Calculated properties

amorphous In-Ga-Zn-O (In:Ga:Zn = 1:3:6), Zn atom (neighbours O at 1.93, 1.98, 2.02 and 2.19 Å; H at 1.80 Å; nearest metal Zn at 2.85 Å; 1.8 Å from the defect) at interstitial H (charge 0; as H on metal; nearest metals Zn at 1.8 Å, Zn at 1.8 Å, Ga at 2.4 Å, Ga at 2.7 Å and Zn at 3.0 Å) by r²SCAN (remark: a learned potential made the glass; the structure isn't a minimum in HSE06; this form is never the stable one in HSE06) => net s spin on the atom (in its PAW sphere) -0.008 electrons, net p spin on the atom (in its PAW sphere) -0.003 electrons, net d spin on the atom (in its PAW sphere) 0.056 electrons
non-crystalline Ga2O3, Ga atom (neighbours O at 1.85, 1.86 and 1.87 Å; H at 1.93 Å; nearest metal Ga at 2.71 Å; 1.65 Å from the defect) at an O vacancy holding one H (charge 0; as H on metal; the missing O was bonded to 3 Ga; nearest metals Ga at 1.6 Å, Ga at 1.8 Å, Ga at 2.0 Å, Ga at 3.2 Å and Ga at 3.4 Å) by HSE06 on r2SCAN geometries (remark: a learned potential made the glass; this form is never the stable one in HSE06) => net s spin on the atom (in its PAW sphere) 0.063 electrons, net p spin on the atom (in its PAW sphere) 0.064 electrons, net d spin on the atom (in its PAW sphere) 0.011 electrons
amorphous InGaZnO4, O atom (neighbours Ga at 1.91 Å (which has 4 O), In at 2.08 Å (4 O), In at 2.16 Å (5 O), Zn at 2.25 Å (6 O); 2.68 Å from the defect) at an O vacancy (charge +1; the missing O was bonded to 2 In and 2 Ga; nearest metals In at 2.0 Å, Ga at 2.1 Å, Ga at 2.3 Å, In at 2.6 Å and Zn at 2.9 Å) by r²SCAN (remark: a learned potential made the glass; it may ionize in a larger cell; this form is never the stable one in HSE06) => net s spin on the atom (in its PAW sphere) 0.007 electrons, net p spin on the atom (in its PAW sphere) 0.036 electrons
amorphous In-Ga-Zn oxide (In:Ga:Zn = 3:2:1), In atom (neighbours O at 2.09, 2.09, 2.13, 2.13 and 2.38 Å; nearest metal Ga at 3.03 Å; 2.26 Å from the defect) at an O vacancy (charge +1; the missing O was bonded to 3 In and 1 Ga; nearest metals In at 1.9 Å, In at 2.3 Å, In at 2.5 Å, Ga at 2.8 Å and In at 3.8 Å) by LAK on r2SCAN geometries (remark: a learned potential made the glass; it may ionize in a larger cell; this form is never the stable one in HSE06) => net s spin on the atom (in its PAW sphere) 0.017 electrons, net p spin on the atom (in its PAW sphere) 0.009 electrons, net d spin on the atom (in its PAW sphere) 0.006 electrons
amorphous In-Ga-Zn-O (In:Ga:Zn = 4:2:3), In atom (neighbours O at 2.14, 2.16, 2.17, 2.21, 2.24 and 2.33 Å; nearest metal Zn at 3.15 Å; 2.84 Å from the defect) at interstitial H (charge 0; as H on metal; nearest metals Zn at 1.8 Å, Ga at 2.6 Å, Zn at 2.8 Å, In at 2.8 Å and In at 3.1 Å) by r²SCAN (remark: a learned potential made the glass; the structure isn't a minimum in HSE06; this form is never the stable one in HSE06) => net s spin on the atom (in its PAW sphere) -0.002 electrons, net p spin on the atom (in its PAW sphere) -0.002 electrons, net d spin on the atom (in its PAW sphere) 0.000 electrons
amorphous In-Ga-Zn-O (In:Ga:Zn = 1:2:1), O atom (neighbours Ga at 1.89 Å (which has 4 O), Zn at 1.95 Å (4 O), Zn at 1.99 Å (4 O); 2.45 Å from the defect) with the most spin in its sphere at interstitial H (charge 0; as H on metal; nearest metals Zn at 1.6 Å, Ga at 2.6 Å, Zn at 3.2 Å, Ga at 3.4 Å and In at 3.4 Å) by LAK on r2SCAN geometries (remark: a learned potential made the glass; the structure isn't a minimum in HSE06; this form is never the stable one in HSE06) => net s spin on the atom (in its PAW sphere) 0.009 electrons, net p spin on the atom (in its PAW sphere) 0.252 electrons
indium zinc oxide (amorphous, 5 In per 1 Zn), In atom (neighbours O at 2.09, 2.14, 2.14, 2.14 and 2.15 Å; nearest metal In at 3.13 Å; 5.09 Å from the defect) at an O vacancy (charge +1; the missing O was bonded to 3 In; nearest metals In at 1.9 Å, In at 2.0 Å, In at 2.1 Å, In at 3.5 Å and In at 3.8 Å) by LAK on r2SCAN geometries (remark: a learned potential made the glass; it may ionize in a larger cell; this form is never the stable one in HSE06) => net s spin on the atom (in its PAW sphere) 0.004 electrons, net p spin on the atom (in its PAW sphere) 0.001 electrons, net d spin on the atom (in its PAW sphere) 0.000 electrons
amorphous In-Ga-Zn oxide (In:Ga:Zn = 5:1:6), H atom (neighbours In at 1.78 Å (which has 4 O); nearest O at 2.45 and 2.47 Å) at an O vacancy holding one H (charge 0; as H on metal; the missing O was bonded to 2 In and 2 Zn; nearest metals In at 2.0 Å, Zn at 2.0 Å, In at 2.2 Å, Zn at 2.7 Å and Ga at 3.6 Å) by r²SCAN (remark: a learned potential made the glass; this form is never the stable one in HSE06) => net s spin on the atom (in its PAW sphere) 0.018 electrons
amorphous In-Zn oxide (In:Zn = 1:3), Zn atom (neighbours O at 1.89, 1.90 and 1.95 Å; H at 1.74 Å; nearest metal Zn at 2.70 Å; 1.74 Å from the defect) at interstitial H (charge 0; as H on metal; nearest metals Zn at 1.7 Å, Zn at 1.9 Å, In at 2.1 Å, In at 2.7 Å and Zn at 3.1 Å) by r²SCAN (remark: a learned potential made the glass; the structure isn't a minimum in HSE06; this form is never the stable one in HSE06) => net s spin on the atom (in its PAW sphere) -0.006 electrons, net p spin on the atom (in its PAW sphere) 0.015 electrons, net d spin on the atom (in its PAW sphere) 0.045 electrons
amorphous In-Ga-Zn oxide (In:Ga:Zn = 1:1:2), Zn atom (neighbours O at 1.87, 1.88 and 2.06 Å; nearest metal In at 2.81 Å; 2.02 Å from the defect) at an O vacancy (charge +1; the missing O was bonded to 3 In and 1 Zn; nearest metals In at 2.0 Å, Zn at 2.0 Å, In at 2.4 Å, In at 2.8 Å and Zn at 3.7 Å) by LAK on r2SCAN geometries (remark: a learned potential made the glass; this form is never the stable one in HSE06) => net s spin on the atom (in its PAW sphere) 0.021 electrons, net p spin on the atom (in its PAW sphere) 0.038 electrons, net d spin on the atom (in its PAW sphere) 0.015 electrons
amorphous In-Ga-Zn-O (In:Ga:Zn = 2:1:1), Ga atom (neighbours O at 1.86 and 1.88 Å; H at 1.78 Å; nearest metal Zn at 2.97 Å; 1.78 Å from the defect) with the most spin in its sphere at an O vacancy holding one H (charge 0; as H on metal; the missing O was bonded to 1 In, 1 Ga and 1 Zn; nearest metals Zn at 2.0 Å, Ga at 2.2 Å, In at 2.2 Å, Ga at 3.0 Å and Zn at 3.5 Å) by HSE06 on r2SCAN geometries (remark: a learned potential made the glass; the structure isn't a minimum in HSE06; it may ionize in a larger cell; this form is never the stable one in HSE06) => net s spin on the atom (in its PAW sphere) 0.147 electrons, net p spin on the atom (in its PAW sphere) 0.110 electrons, net d spin on the atom (in its PAW sphere) 0.006 electrons
amorphous Ga-Zn oxide (Ga:Zn = 5:1), Ga atom (neighbours O at 1.82, 1.84, 1.85 and 1.88 Å; nearest metal Ga at 3.05 Å; 4.55 Å from the defect) at an O vacancy (charge +1; the missing O was bonded to 2 Ga and 1 Zn; nearest metals Ga at 1.5 Å, Zn at 2.3 Å, Ga at 2.4 Å, Ga at 3.0 Å and Zn at 3.5 Å) by LAK on r2SCAN geometries (remark: a learned potential made the glass; this form is never the stable one in HSE06) => net s spin on the atom (in its PAW sphere) 0.003 electrons, net p spin on the atom (in its PAW sphere) 0.004 electrons, net d spin on the atom (in its PAW sphere) 0.001 electrons
gallium zinc oxide (amorphous, 2 Ga per 1 Zn), Ga atom (neighbours O at 1.84, 1.85, 1.85 and 1.90 Å; nearest metal Ga at 3.03 Å; 4.43 Å from the defect) at an O vacancy (charge +1; the missing O was bonded to 3 Ga; nearest metals Ga at 1.5 Å, Ga at 2.0 Å, Ga at 2.9 Å, Zn at 3.4 Å and Ga at 3.5 Å) by LAK on r2SCAN geometries (remark: a learned potential made the glass; this form is never the stable one in HSE06) => net s spin on the atom (in its PAW sphere) 0.003 electrons, net p spin on the atom (in its PAW sphere) 0.004 electrons, net d spin on the atom (in its PAW sphere) 0.002 electrons
amorphous In-Ga-Zn-O (In:Ga:Zn = 2:1:3), Zn atom (neighbours O at 1.90, 2.01, 2.01 and 2.07 Å; nearest metal Zn at 2.96 Å; 4.96 Å from the defect) at an O vacancy (charge +1; the missing O was bonded to 2 In and 2 Zn; nearest metals Zn at 2.0 Å, In at 2.1 Å, In at 2.4 Å, Zn at 2.8 Å and In at 3.4 Å) by r²SCAN (remark: a learned potential made the glass; it may ionize in a larger cell; this form is never the stable one in HSE06) => net s spin on the atom (in its PAW sphere) 0.005 electrons, net p spin on the atom (in its PAW sphere) 0.004 electrons, net d spin on the atom (in its PAW sphere) 0.000 electrons
amorphous In-Ga-Zn-O (In:Ga:Zn = 2:3:1), Ga atom (neighbours O at 1.81, 1.82 and 1.83 Å; nearest metal Ga at 2.75 Å; 1.76 Å from the defect) at an O vacancy (charge +1; the missing O was bonded to 2 Ga and 1 Zn; nearest metals Ga at 1.8 Å, Ga at 1.8 Å, Zn at 2.7 Å, Ga at 3.5 Å and Zn at 3.5 Å) by r²SCAN (remark: a learned potential made the glass; this form is never the stable one in HSE06) => net s spin on the atom (in its PAW sphere) 0.033 electrons, net p spin on the atom (in its PAW sphere) 0.073 electrons, net d spin on the atom (in its PAW sphere) 0.015 electrons
indium zinc oxide (amorphous, 2 In per 1 Zn), In atom (neighbours O at 2.10, 2.14, 2.20, 2.23 and 2.25 Å; nearest metal In at 3.07 Å; 3.64 Å from the defect) at interstitial H (charge 0; as H on metal; nearest metals Zn at 1.7 Å, Zn at 2.4 Å, In at 2.8 Å, In at 3.1 Å and Zn at 3.2 Å) by HSE06 on r2SCAN geometries (remark: a learned potential made the glass; the structure isn't a minimum in HSE06; this form is never the stable one in HSE06) => net s spin on the atom (in its PAW sphere) -0.001 electrons, net p spin on the atom (in its PAW sphere) 0.000 electrons, net d spin on the atom (in its PAW sphere) 0.000 electrons
amorphous In-Ga-Zn-O (In:Ga:Zn = 1:3:2), Ga atom (neighbours O at 1.80, 1.87 and 1.92 Å; nearest metal Ga at 2.95 Å; 1.87 Å from the defect) with the most spin in its sphere at an O vacancy (charge +1; the missing O was bonded to 1 In, 1 Ga and 1 Zn; nearest metals Zn at 1.7 Å, Ga at 1.9 Å, In at 2.6 Å, Ga at 3.0 Å and Ga at 3.0 Å) by r²SCAN (remark: a learned potential made the glass; this form is never the stable one in HSE06) => net s spin on the atom (in its PAW sphere) 0.088 electrons, net p spin on the atom (in its PAW sphere) 0.099 electrons, net d spin on the atom (in its PAW sphere) 0.009 electrons
indium zinc oxide (amorphous, 1 In per 1 Zn), O atom (neighbours In at 2.07 Å (which has 4 O), Zn at 2.10 Å (5 O), In at 2.12 Å (5 O), In at 2.16 Å (5 O); 2.83 Å from the defect) with the most spin in its sphere at an O vacancy (charge +1; the missing O was bonded to 3 In; nearest metals In at 2.2 Å, In at 2.2 Å, In at 2.4 Å, Zn at 3.2 Å and Zn at 3.4 Å) by LAK on r2SCAN geometries (remark: a learned potential made the glass; it may ionize in a larger cell; this form is never the stable one in HSE06) => net s spin on the atom (in its PAW sphere) 0.010 electrons, net p spin on the atom (in its PAW sphere) 0.084 electrons
amorphous Ga-Zn oxide (Ga:Zn = 1:2), Zn atom (neighbours O at 1.94, 1.96 and 1.97 Å; nearest metal Zn at 2.67 Å; 1.73 Å from the defect) at an O vacancy (charge +1; the missing O was bonded to 4 Zn; nearest metals Zn at 1.7 Å, Zn at 1.7 Å, Zn at 2.2 Å, Zn at 3.2 Å and Zn at 3.3 Å) by r²SCAN (remark: a learned potential made the glass; the structure isn't a minimum in HSE06; this form is never the stable one in HSE06) => net s spin on the atom (in its PAW sphere) 0.054 electrons, net p spin on the atom (in its PAW sphere) 0.060 electrons, net d spin on the atom (in its PAW sphere) 0.011 electrons
amorphous In-Ga-Zn oxide (In:Ga:Zn = 1:4:1), H atom (neighbours Zn at 1.70 Å (which has 3 O), In at 2.04 Å (4 O); nearest O at 2.66 and 2.71 Å) at an O vacancy holding one H (charge 0; as H on metal; the missing O was bonded to 1 In, 1 Ga and 1 Zn; nearest metals Ga at 1.7 Å, In at 1.8 Å, Zn at 2.1 Å, Ga at 3.5 Å and Zn at 3.6 Å) by HSE06 on r2SCAN geometries (remark: a learned potential made the glass; it may ionize in a larger cell; this form is never the stable one in HSE06) => net s spin on the atom (in its PAW sphere) 0.073 electrons
amorphous In-Ga-Zn-O (In:Ga:Zn = 2:1:2), O atom (neighbours Zn at 2.03 Å (which has 4 O), In at 2.18 Å (5 O), In at 2.19 Å (5 O), In at 2.21 Å (5 O); 2.37 Å from the defect) at an O vacancy holding two H (charge +1; as two H on metals; the missing O was bonded to 3 In and 1 Zn; nearest metals In at 2.0 Å, Zn at 2.1 Å, In at 2.3 Å, In at 2.5 Å and Zn at 3.6 Å) by r²SCAN (remark: a learned potential made the glass; the structure isn't a minimum in HSE06; this form is never the stable one in HSE06) => net s spin on the atom (in its PAW sphere) 0.003 electrons, net p spin on the atom (in its PAW sphere) 0.076 electrons
indium gallium oxide (amorphous, 2 In per 1 Ga), In atom (neighbours O at 2.12, 2.18, 2.23, 2.24 and 2.32 Å; nearest metal Ga at 3.39 Å; 2.28 Å from the defect) at an O vacancy (charge +1; the missing O was bonded to 1 In and 2 Ga; nearest metals Ga at 1.8 Å, Ga at 2.1 Å, In at 2.3 Å, In at 3.1 Å and In at 3.5 Å) by r²SCAN (remark: a learned potential made the glass; it may ionize in a larger cell; this form is never the stable one in HSE06) => net s spin on the atom (in its PAW sphere) 0.029 electrons, net p spin on the atom (in its PAW sphere) 0.014 electrons, net d spin on the atom (in its PAW sphere) 0.005 electrons
amorphous Ga-Zn oxide (Ga:Zn = 1:1), Ga atom (neighbours O at 1.77 and 1.83 Å; H at 1.75 Å; nearest metal Zn at 2.62 Å; 1.63 Å from the defect) with the most spin in its sphere at an O vacancy holding one H (charge 0; as H on metal; the missing O was bonded to 2 Ga and 1 Zn; nearest metals Ga at 1.6 Å, Ga at 1.9 Å, Zn at 2.5 Å, Zn at 3.0 Å and Zn at 3.3 Å) by LAK on r2SCAN geometries (remark: a learned potential made the glass; this form is never the stable one in HSE06) => net s spin on the atom (in its PAW sphere) 0.108 electrons, net p spin on the atom (in its PAW sphere) 0.112 electrons, net d spin on the atom (in its PAW sphere) 0.005 electrons
indium gallium oxide (amorphous, 1 In per 1 Ga), H atom (neighbours In at 2.44 Å (which has 5 O); nearest O at 2.69 and 2.73 Å; H at 0.760 Å) at an O vacancy holding two H (charge +1; as H2; the missing O was bonded to 1 In and 2 Ga; nearest metals Ga at 1.8 Å, In at 2.1 Å, Ga at 3.0 Å, Ga at 3.0 Å and Ga at 3.2 Å) by r²SCAN (remark: a learned potential made the glass; it may ionize in a larger cell; this form is never the stable one in HSE06) => net s spin on the atom (in its PAW sphere) -0.001 electrons
amorphous In-Ga-Zn oxide (In:Ga:Zn = 5:1:3), In atom (neighbours O at 2.05, 2.13, 2.13, 2.14 and 2.33 Å; nearest metal Zn at 2.89 Å; 2.25 Å from the defect) at an O vacancy (charge +1; the missing O was bonded to 3 In and 1 Zn; nearest metals Zn at 1.9 Å, In at 2.1 Å, In at 2.2 Å, In at 2.8 Å and Zn at 3.0 Å) by HSE06 on r2SCAN geometries (remark: a learned potential made the glass; it may ionize in a larger cell; this form is never the stable one in HSE06) => net s spin on the atom (in its PAW sphere) 0.006 electrons, net p spin on the atom (in its PAW sphere) 0.002 electrons, net d spin on the atom (in its PAW sphere) 0.002 electrons
gallium zinc oxide (amorphous, 1 Ga per 5 Zn), H atom (neighbours Zn at 1.71 Å (which has 4 O), Zn at 1.75 Å (3 O); nearest O at 2.42 and 2.52 Å) at interstitial H (charge 0; as H on metal; nearest metals Zn at 1.7 Å, Zn at 1.7 Å, Zn at 2.4 Å, Ga at 3.0 Å and Ga at 3.3 Å) by r²SCAN (remark: a learned potential made the glass; this form is never the stable one in HSE06) => net s spin on the atom (in its PAW sphere) 0.145 electrons